With r2SCAN+D3(BJ), we obtain for a neutral H vacancy in H3SBr (space group R3m) (35-atom cell) an average outward relaxation of the first-neighbor shell around the defect of -0.389 Å and a largest displacement magnitude among host-lattice atoms of 0.420 Å.

Calculations on a neutral yttrium vacancy (V_{Y}) (next to 3 Ge and 3 Te) in Y8GaGe3Te4 (space group #166) (32-atom host supercell) with r2SCAN yield an average outward relaxation of the first-neighbor shell around the defect of -0.006 Å and a largest displacement magnitude among host-lattice atoms of 0.102 Å.

Calculations on neutral antisite copper on the antimony sublattice (Cu_{Sb}) in EuCuSb (space group #194) (24-atom host supercell) with PBEsol yield an average outward relaxation of the first-neighbor shell around the defect of -0.103 Å and a largest displacement magnitude among host-lattice atoms of 0.103 Å.

Calculations on a neutral titanium vacancy (V_{Ti}) (next to 9 Ti and 5 Zn) in Ti3RhZn2 (space group #99) (24-atom host supercell) with r2SCAN yield an average outward relaxation of the first-neighbor shell around the defect of -0.102 Å and a largest displacement magnitude among host-lattice atoms of 0.284 Å.

With r2SCAN, we obtain for a neutral mercury vacancy (V_{Hg}) in HgRhF6 (space group #148) (32-atom host supercell) an average outward relaxation of the first-neighbor shell around the defect of 0.012 Å and a largest displacement magnitude among host-lattice atoms of 0.112 Å.

Calculations on a neutral nickel vacancy (V_{Ni}) in FeNiAu2 (space group #99) (32-atom host supercell) with PBEsol yield an average outward relaxation of the first-neighbor shell around the defect of -0.037 Å and a largest displacement magnitude among host-lattice atoms of 0.108 Å.

Calculations on neutral antisite indium on the phosphorus sublattice (In_{P}) (site 2 of 3) in ordered InP0.5As0.5 (space group #25) (32-atom host supercell) with r2SCAN yield an average outward relaxation of the first-neighbor shell around the defect of 0.175 Å and a largest displacement magnitude among host-lattice atoms of 0.210 Å.

With r2SCAN, we obtain for a neutral rhodium vacancy (V_{Rh}) in Zr6RhSn (space group #200) (32-atom host supercell) an average outward relaxation of the first-neighbor shell around the defect of 0.104 Å and a largest displacement magnitude among host-lattice atoms of 0.112 Å.

With r2SCAN, we obtain for neutral antisite nickel on the titanium sublattice (Ni_{Ti}) (site 2 of 2) in Ti3Ni4As4 (space group #121) (33-atom host supercell) an average outward relaxation of the first-neighbor shell around the defect of -0.042 Å and a largest displacement magnitude among host-lattice atoms of 0.049 Å.

With r2SCAN, we obtain for a neutral Ga vacancy (6-fold site) in CuGa5O8 (space group F-43m) (28-atom cell) an average outward relaxation of the first-neighbor shell around the defect of 0.180 Å and a largest displacement magnitude among host-lattice atoms of 0.272 Å.

With r2SCAN, we obtain for a neutral germanium vacancy (V_{Ge}) (next to 3 Pd) in La2PdCuGe2 (space group #187) (24-atom host supercell) (remark: doubtful: the cell's symmetry or starting geometry may have kept it from a lower structure) an average outward relaxation of the first-neighbor shell around the defect of -0.788 Å and a largest displacement magnitude among host-lattice atoms of 0.788 Å.

Calculations on a neutral Ge vacancy in La3Pt3Ge (space group P-1) (28-atom cell) with r2SCAN yield an average outward relaxation of the first-neighbor shell around the defect of 0.125 Å and a largest displacement magnitude among host-lattice atoms of 0.471 Å.

With PBEsol, we obtain for a neutral carbon vacancy (V_{C}) in kappa-Co3AlC (space group #221) (35-atom host supercell) an average outward relaxation of the first-neighbor shell around the defect of -0.072 Å and a largest displacement magnitude among host-lattice atoms of 0.098 Å.

Calculations on a neutral V vacancy (next to 1 Co and 7 Mn) in V2Mn3CoSi2 (space group R3m) (32-atom cell) with r2SCAN (remark: doubtful) yield an average outward relaxation of the first-neighbor shell around the defect of -0.067 Å and a largest displacement magnitude among host-lattice atoms of 0.084 Å.

With r2SCAN, we obtain for a neutral Rh vacancy in Ta2Nb5Rh (space group I4/mmm) (32-atom cell) an average outward relaxation of the first-neighbor shell around the defect of -0.030 Å and a largest displacement magnitude among host-lattice atoms of 0.041 Å.

Calculations on a neutral magnesium vacancy (V_{Mg}) (site 2 of 3) in Mg6CdZnS8 (space group #123) (32-atom host supercell) with r2SCAN yield an average outward relaxation of the first-neighbor shell around the defect of 0.074 Å and a largest displacement magnitude among host-lattice atoms of 0.131 Å.

With r2SCAN, we obtain for a neutral sulfur vacancy (V_{S}) in PbSn2SSe2 (space group #139) (30-atom host supercell) an average outward relaxation of the first-neighbor shell around the defect of -0.059 Å and a largest displacement magnitude among host-lattice atoms of 0.068 Å.

With r2SCAN, we obtain for neutral antisite cobalt on the aluminum sublattice (Co_{Al}) (site 5 of 5) in CoPtNi3Al5 (space group #99) (40-atom host supercell) an average outward relaxation of the first-neighbor shell around the defect of -0.009 Å and a largest displacement magnitude among host-lattice atoms of 0.030 Å.

Calculations on a neutral nitrogen vacancy (V_{N}) (site 3 of 6) in In7N6As (space group #1) (28-atom host supercell) with r2SCAN yield an average outward relaxation of the first-neighbor shell around the defect of -0.022 Å and a largest displacement magnitude among host-lattice atoms of 0.211 Å.

Calculations on a neutral Pd vacancy (site 3 of 5) in MnPd14Ag (space group P4/mmm) (32-atom cell) with r2SCAN yield an average outward relaxation of the first-neighbor shell around the defect of -0.039 Å and a largest displacement magnitude among host-lattice atoms of 0.049 Å.

Calculations on neutral antisite gold on the antimony sublattice (Au_{Sb}) in AuSnSb2 (space group #122) (32-atom host supercell) with r2SCAN yield an average outward relaxation of the first-neighbor shell around the defect of -0.007 Å and a largest displacement magnitude among host-lattice atoms of 0.203 Å.

Calculations on a neutral Al-on-Ga antisite in In2GaAlSb4 (space group P-4m2) (32-atom cell) with r2SCAN yield an average outward relaxation of the first-neighbor shell around the defect of 0.007 Å and a largest displacement magnitude among host-lattice atoms of 0.008 Å.

Calculations on a neutral cobalt vacancy (V_{Co}) (site 4 of 4) in Fe3Co4Pt2Ni (space group #99) (40-atom host supercell) with r2SCAN (remark: doubtful: the result may have an error that comes from the set-up or the analysis) yield an average outward relaxation of the first-neighbor shell around the defect of -0.046 Å.

With r2SCAN, we obtain for a neutral cesium vacancy (V_{Cs}) (site 2 of 2) in Cs2GeSe4 (space group #2) (28-atom host supercell) an average outward relaxation of the first-neighbor shell around the defect of 0.044 Å and a largest displacement magnitude among host-lattice atoms of 0.166 Å.

With r2SCAN+D3(BJ), we obtain for a neutral platinum vacancy (V_{Pt}) in Hf3PtSe8 (space group #164) (48-atom host supercell) an average outward relaxation of the first-neighbor shell around the defect of -0.186 Å and a largest displacement magnitude among host-lattice atoms of 0.353 Å.

With r2SCAN, we obtain for neutral antisite zirconium on the tantalum sublattice (Zr_{Ta}) in ZrTaNb2 (space group #123) (32-atom host supercell) an average outward relaxation of the first-neighbor shell around the defect of 0.078 Å and a largest displacement magnitude among host-lattice atoms of 0.098 Å.

Calculations on a neutral barium vacancy (V_{Ba}) in BaYIn2 (space group #123) (32-atom host supercell) with r2SCAN yield an average outward relaxation of the first-neighbor shell around the defect of -0.075 Å and a largest displacement magnitude among host-lattice atoms of 0.266 Å.

Calculations on a neutral rhodium vacancy (V_{Rh}) in CaPdRhGe2 (space group #119) (25-atom host supercell) with r2SCAN yield an average outward relaxation of the first-neighbor shell around the defect of -0.113 Å and a largest displacement magnitude among host-lattice atoms of 0.115 Å.

Calculations on a neutral germanium vacancy (V_{Ge}) (site 6 of 6) in Sn2Ge6Se7Te (space group #6) (32-atom host supercell) with r2SCAN+rVV10 yield an average outward relaxation of the first-neighbor shell around the defect of 0.167 Å and a largest displacement magnitude among host-lattice atoms of 0.871 Å.

Calculations on a neutral Cu vacancy (site 4 of 4) in Au3Cu7 (space group P-1) (30-atom cell) with r2SCAN yield an average outward relaxation of the first-neighbor shell around the defect of -0.017 Å and a largest displacement magnitude among host-lattice atoms of 0.078 Å.

Calculations on a neutral nickel vacancy (V_{Ni}) in LaPd8Ni4 (space group #139) (26-atom host supercell) with r2SCAN yield an average outward relaxation of the first-neighbor shell around the defect of -0.012 Å and a largest displacement magnitude among host-lattice atoms of 0.115 Å.

Calculations on neutral antisite antimony on the bromine sublattice (Sb_{Br}) in Ca3SbBr3 (space group #221) (28-atom host supercell) with r2SCAN yield an average outward relaxation of the first-neighbor shell around the defect of 0.098 Å and a largest displacement magnitude among host-lattice atoms of 0.098 Å.